Computed values

We ran r2SCAN on Mg₂CdZn₂S₅ in C2 and found that its V/N is 21.9 Å³/atom.